Calculated properties

Q: What does DFT (PBE) give for Sb substituting for Si (site 1 of 2) in Pt6TiSi2 in P3 (1 in 6) (remark: doubtful: it includes the strain energy of another functional's geometry)?
A: The substitution energy E_sub is 1.53 eV.

Task: estimate the PBE+D3(BJ) result for a two-dimensional structure of indium sulfide in R3̄m (3-layer slab).
Answer: ionization energy 6.61 eV

Q: What does DFT (PBE) give for Ag5 Al1 in P2/m?
A: The E_f is -0.04 eV/atom.

Task: estimate the PET-MAD-S 1.6 (machine-learned potential) result for a neutral Re-on-Na antisite (next to 4 As, 4 Na, 1 P and 4 Re) in ordered NaReAs₀.₅P₀.₅ in P4mm (in-plane strain: +3% biaxial, plane: (001), cell size: 24 atoms, μ_i = μ_i(pure element)).
Answer: formation energy 3.19 eV